DFT results

UMoO6 in No. 14 by r²SCAN → minimum molybdenum–oxygen bond distance d_min 1.76 Å, minimum uranium–oxygen bond distance d_min 1.77 Å